Simulation summary

formula; symmetry; system; functional; remark; isotropic ⁶⁷Zn hyperfine coupling a [MHz]; axial ⁶⁷Zn hyperfine coupling b (A∥ = a + 2b) [MHz]
wurtzite ZnO; P63mc; N on O's site next to interstitial Zn, charge +2, spin 1/2, about C1 symmetry, nucleus: Zn with 3 O at 1.88 to 2.04 Å, 1 N at 2.04 Å and 1 Zn at 2.51 Å, 2.04 Å from the atom with the most spin; DD-PBE0 on HSE06 geometries; the isotropic part lacks core polarization; -16.0; 2.16